We ran HSE on orthorhombic ScZrZn<sub>2</sub> (010) (space group No. 63) (9.3 Å slab) and found that its electron work function is 3.98 eV.